| Formula | Space group | Case | Functional | Remark | Result |
|---|---|---|---|---|---|
| ZnK2C2O6 | No. 166 | - | HSE06 | - | computed lowest direct band-gap energy E_dir 4.901 eV |
| In3P2As | No. 21 | +1.5% strain applied along the [010] axis | AM05 | doubtful: the gap is so narrow that the bands may be crossed or inverted | computed lowest direct band-gap energy E_dir 0.114 eV |
| InTe | P63/mmc | +1.5% uniaxial strain along [11-20], other dimensions held | r2SCAN+rVV10 | - | lowest zone-center optical phonon frequency (negative if imaginary) 14.86 cm⁻¹ |
| SnSiO4 | Cmmm | - | HSE06@PBE | - | computed Eg 4.03 eV |